First-principles data

Calculations on a P atom occupying an O lattice site in rhombohedral YOF in R-3m with DD-RSH-CAM (remark: an unsure finite-size correction; the host's gap may be too wide; this method missed its lab check) yield a (+5/+3) defect level above the top of the valence band of 4.23 eV and a (+5/+3) defect level below the bottom of the conduction band of 4.30 eV.
Calculations on a Re atom occupying a Si lattice site in 4H-SiC (on the quasi-cubic site of Si, net spin 1 μB at charge +2 and 2 μB at charge +1) with r2SCAN (remark: one charge would lose its carrier to a band; this method missed its lab check) yield a (+2/+1) defect level above the top of the valence band of -0.05 eV and a (+2/+1) defect level below the bottom of the conduction band of 2.65 eV.
Calculations on O at an interstitial site in amorphous In-Ga-Zn oxide (In:Ga:Zn = 4:2:3 at. ratio) (at a site where it rests at charge 0 as a peroxide ion, with O bonded to Ga at 1.89 Å, Zn at 2.09 Å, and O bonded to Ga at 2.05 Å, Zn at 2.25 Å, In at 2.40 Å) with r2SCAN (remark: a learned potential made the glass; not checked against measurements, and a related check on crystals missed; one site in one model) yield a (0/-2) defect level above the top of the valence band of 0.77 eV.
Calculations on Fe in an interstitial position in cubic diamond (C) with DD-RSH-CAM (remark: a lower state may be missing; less sure for a partly filled d or f shell; this method missed its lab check) yield a (+1/0) defect level above the top of the valence band of 1.55 eV, a (+1/0) defect level below the bottom of the conduction band of 4.01 eV, a (0/-1) defect level above the top of the valence band of 4.10 eV and a (0/-1) defect level below the bottom of the conduction band of 1.46 eV.
Calculations on a Fe atom occupying a Zn lattice site in ZnSe with r²SCAN with HSE06 band edges (remark: less sure for a partly filled d or f shell; the host's gap may be too narrow; this method missed its lab check) yield a (+1/0) defect level above the top of the valence band of 0.76 eV and a (+1/0) defect level below the bottom of the conduction band of 1.66 eV. Experiment gives ZnSe (F-43m) a defect level above the valence band of 1.25 eV (for Fe, single donor (0/+)).
With r²SCAN with HSE06 band edges + a polaron self-interaction correction, we obtain for a Hf atom occupying a Ta lattice site in B-Ta2O5 in C2/c (remark: spin-orbit coupling matters here, and is left out; less sure for a partly filled d or f shell; a charge may not be stable; the host's gap is unsure; this method missed its lab check) a (0/-1) defect level above the top of the valence band of 0.87 eV and a (0/-1) defect level below the bottom of the conduction band of 3.87 eV.
With r²SCAN with HSE06 band edges, we obtain for an Au atom occupying a Zn lattice site in ZnO (remark: spin-orbit coupling matters here, and is left out; less sure for a partly filled d or f shell; the host's gap may be too narrow; this method missed its lab check) a (+1/0) defect level above the top of the valence band of 0.83 eV, a (+1/0) defect level below the bottom of the conduction band of 1.72 eV, a (0/-1) defect level above the top of the valence band of 1.65 eV and a (0/-1) defect level below the bottom of the conduction band of 0.90 eV. Measurements on ZnO (P63mc) find a defect level above the valence band of 450 meV (for Au, acceptor, on Zn site) and a defect level above the valence band of 0.45 eV (for Au, acceptor, photoluminescence).
With r2SCAN, we obtain for a S atom occupying a Si lattice site in zinc-blende Si0.5Ge0.5 (an ordered alloy, net spin 1 μB at charge +1 and 0 μB at charge 0) (remark: this method missed its lab check) a (+1/0) defect level above the top of the valence band of 0.50 eV and a (+1/0) defect level below the bottom of the conduction band of 0.27 eV.
With DD-RSH-CAM, we obtain for La on Li's site in ferroelectric LiNbO3 in R3c (remark: less sure for a partly filled d or f shell; the carriers may be the host's own; a charge may not be stable) a (+3/+2) defect level above the top of the valence band of 1.67 eV and a (+3/+2) defect level below the bottom of the conduction band of 4.63 eV.
Calculations on a Sn atom occupying a Se lattice site in 2H-WSe2 with HSE06 yield a (0/-1) defect level above the top of the valence band of 0.65 eV, a (0/-1) defect level below the bottom of the conduction band of 0.87 eV, a (-1/-2) defect level above the top of the valence band of 1.10 eV and a (-1/-2) defect level below the bottom of the conduction band of 0.42 eV.
With DD-r²SCAN, we obtain for interstitial Cu in alpha-Al2O3 in R-3c (in its lowest form at each charge) (remark: not checked against measurements) a (+2/+1) defect level above the top of the valence band of 4.13 eV, a rate of change with pressure of ET − EV for the (+2/+1) level of -8 meV/GPa and a pressure dependence of the (+2/+1) level depth below EC, d(EC − ET)/dP of 58 meV/GPa.
With HSE06, we obtain for B-site Zn substitutional in a freestanding hexagonal BN sheet (remark: such values missed their lab check) a (+1/0) defect level above the top of the valence band of -0.22 eV, an ε(+1/0) − E_vac of -6.79 eV, a (0/-1) defect level above the top of the valence band of 1.85 eV and an ε(0/-1) − E_vac of -4.72 eV.
With HSE06, we obtain for titanium atom replacing zirconium in a free-standing 1T-ZrSe2 monolayer (remark: such values missed their lab check) a (0/-1) defect level above the top of the valence band of 0.96 eV, a (0/-1) defect level below the bottom of the conduction band of 0.25 eV and an ε(0/-1) − E_vac of -5.22 eV.
With HISS, we obtain for Ag on Ge's site in diamond-cubic Ge in Fd-3m (net spin 1 μB at charge 0 and 2 μB at charge -1) (remark: the spin is unsure; this method missed its lab check) a (0/-1) defect level above the top of the valence band of 0.34 eV and a (0/-1) defect level below the bottom of the conduction band of 0.73 eV. In experiments on Ge (Fd-3m), the defect level above the valence band is 0.116 eV (for Ag, acceptor, 0/-, substitutional, DLTS) and the defect level below the conduction band is 0.28 eV (for Ag, acceptor).
With HISS, we obtain for Fe in an interstitial position in Si (net spin 3 μB at charge +1 and 2 μB at charge 0) (remark: this level is far from its measurements; this method missed its lab check) a (+1/0) defect level above the top of the valence band of 1.15 eV and a (+1/0) defect level below the bottom of the conduction band of 0.27 eV. As measured, Si (Fd-3m) has a defect level above the valence band of 0.4 eV (single crystal, for Fe, interstitial, donor) and a defect level below the conduction band of 0.8 eV (for Fe, donor (+/0), interstitial).
With HSE06, we obtain for free-standing puckered SnSe ML with In at one Sn site (remark: such values missed their lab check) a (+1/-1) defect level above the top of the valence band of 0.66 eV, a (+1/-1) defect level below the bottom of the conduction band of 0.94 eV and an ε(+1/-1) − E_vac of -4.12 eV.